Calculated properties

CrVO4-type indium phosphate [Cmcm, no. 63], Pb_In defect, 1/8 substitution by PBE0 -> theoretical widest gap near the Fermi level 2.212 eV, theoretical gap between filled and empty levels 1.710 eV, net spin moment of the cell 1 μB, largest spin moment on one atom 0.340 μB [expt.: undoped InPO4 (orthorhombic, Cmcm): band gap = 4.5 eV]
Cd3 Mg2 S5 [R3m, no. 160], Ag_Mg defect (site 1 of 2), 1/8 substitution by HSE06 hybrid DFT (remark: doubtful: a hybrid seldom loses a moment, so this one has probably kept a false state from its start) -> theoretical widest gap near the Fermi level 2.452 eV, theoretical gap between filled and empty levels 0.000 eV, net spin moment of the cell 0.000 μB, largest spin moment on one atom 0.000 μB